First-principles data

HSEsol gives cubic CsRbPdI₆ (F4̄3m) a magnetic moment per atom of 0.00 μ_B/atom. r²SCAN+rVV10 gives monoclinic BiInS₂ (P2₁/m) a magnetic moment per atom of 0.00 μ_B/atom. DFT-r2SCAN predicts that NaLiGeO3 (Cc) has a magnetic moment per atom of 0.00 μ_B/atom. DFT-r2SCAN gives K5Au4Se8Br (P4/m) a magnetic moment per atom of 0.00 μ_B/atom. DFT-r2SCAN gives rhombohedral Li₂Ba₂Cd₁₅ (R3̄m) a magnetic moment per atom of 0.00 μ_B/atom. DFT-r2SCAN predicts that cubic U₄O₇ (P4̄3m) has a magnetic moment per atom of 0.91 μ_B/atom. DFT-r2SCAN predicts that hexagonal CsCaBi (P6₃/mmc) has a magnetic moment per atom of 0.00 μ_B/atom. DFT-r2SCAN gives tetragonal yttrium disilicate (P4₁2₁2) a magnetic moment per atom of 0.00 μ_B/atom. DFT-r2SCAN gives monoclinic LaPtAl (P2₁/m) a magnetic moment per atom of 0.00 μ_B/atom. DFT-PBE gives orthorhombic RbI₂Cl (Pnma) a magnetic moment per atom of 0.00 μ_B/atom. DFT-r2SCAN gives tetragonal HfPd₂CdSb₂ (I4̄2d) a magnetic moment per atom of 0.00 μ_B/atom. DFT-r2SCAN predicts that tetragonal Au₃In (I4/mmm) has a magnetic moment per atom of 0.00 μ_B/atom. DFT-PBE predicts that EuO2H (R-3m) has a magnetic moment per atom of 1.50 μ_B/atom. DFT-r2SCAN gives rhombohedral CuZr₃S₆ (R3̄) a magnetic moment per atom of 0.00 μ_B/atom. DFT-r2SCAN predicts that FePd5H (P3) has a magnetic moment per atom of 0.65 μ_B/atom. DFT-r2SCAN predicts that monoclinic rubidium lead fluoride (P2₁/c) has a magnetic moment per atom of 0.00 μ_B/atom. DFT-PBE gives Zr5Si3C (P63/mcm) a magnetic moment per atom of 0.00 μ_B/atom. DFT-r2SCAN predicts that rhombohedral Ni₃Bi₂S₂ (R3̄m) has a magnetic moment per atom of 0.00 μ_B/atom. r²SCAN+U+rVV10 gives triclinic KMn₂O₃(OH) (P1̄) a magnetic moment per atom of 0.00 μ_B/atom. DFT-PBE predicts that tetragonal Ba₂ThS₆ (P4₂/nmc) has a magnetic moment per atom of 0.00 μ_B/atom. DFT-r2SCAN gives BaNi2S2 (I4/mmm) (remark: the magnetic order is undecided) a magnetic moment per atom of 0.40 μ_B/atom. r²SCAN+U predicts that orthorhombic FeTa₂MoO₈ (Imm2) has a magnetic moment per atom of 0.00 μ_B/atom. DFT-PBE gives trigonal Cs₃Ac₂Cl₉ (P321) a magnetic moment per atom of 0.00 μ_B/atom. DFT-HSE06 gives delafossite silver ferrite (R3̄m) a magnetic moment per atom of 0.00 μ_B/atom.